Q: What does PET-OMat-S (machine-learned potential) give for AgNi2Sb [No. 123]?
A: The volume per atom is 15 A^3/atom.

Task: estimate the r2SCAN meta-GGA result for TiInCu2NaSe4 [No. 111].
Answer: formation enthalpy -0.8 eV/atom

Task: estimate the PET-OMat-S (machine-learned potential) result for CuPt2Co2 [No. 44] (remark: without LO-TO splitting).
Answer: highest Γ-point phonon frequency 238 cm^-1

Q: What does r2SCAN+rVV10 give for Ca2Sr2Sb2Te [No. 139]?
A: The electron band mass is 0.33 mₑ.

Q: What does r2SCAN+rVV10 give for ZnCd2Te3 [No. 71]?
A: The near-Fermi-level density of states (DOS, window half-width ≈ 0.2 eV) is 0.429 states/eV per atom.

Q: What does OFR2 give for KTe3 [C2/m] (remark: doubtful: it includes the strain energy of another functional's geometry)?
A: The formation enthalpy is -0.4 eV/atom.

Task: estimate the DFT-LDA result for RuTa [No. 63].
Answer: calculated E_g 0.0 eV

Q: What does DFT (PBEsol) give for InPt9TiHf [No. 139] (at a pressure of 4 GPa)?
A: The near-Fermi-level density of states (DOS, window half-width ≈ 0.4 eV) is 0.393 states/eV per atom.

Q: What does r2SCAN-L give for WHf2S2Se4 [No. 8]?
A: The near-Fermi-level density of states (DOS, window half-width ≈ 0.2 eV) is 0.499 states/eV per atom.

Task: estimate the DFT (PBEsol) result for Ga3PtCo2 [No. 123].
Answer: calculated density 11.42 g/cc, mean nearest-neighbor separation 2.521 angstrom, a-axis lattice constant 2.781 angstrom, unit-cell edge length c 9.821 angstrom and mean Co-site bond distance (CN = 8) 2.482 angstrom

Task: estimate the r2SCAN+D3(BJ) result for Sr2TeBr2 [No. 166].
Answer: calculated smallest valence-to-conduction band gap at the same k-point 3.728 eV

Task: estimate the rev-vdW-DF2 result for CuNCO [No. 148].
Answer: calculated E_g 2.5 eV

Task: estimate the r2SCAN+rVV10 result for Au2SiSe2S [No. 36].
Answer: electron band mass 0.58 mₑ

Q: What does EAM (force field) give for CoNi7 [I4/mmm]?
A: The elastic stiffness c44 is 121.9 GPa, the Poisson's ratio (Voigt–Reuss–Hill average) is 0.301, the polycrystalline longitudinal sound velocity is 5.702 km s⁻¹, the polycrystalline transverse sound velocity is 3.044 km s⁻¹ and the Debye temperature from elastic constants is 456.2 K.

Task: estimate the MEAM (force field) result for CoMn [No. 221].
Answer: volume per atom 11 A^3/atom

Q: What does HSE06 hybrid DFT give for ZnPbSSe [No. 160] (with the lattice vectors of HgZnSSe)?
A: The mean nearest-neighbor separation is 2.469 angstrom and the mean Pb-site bond distance (CN = 4) is 2.739 angstrom.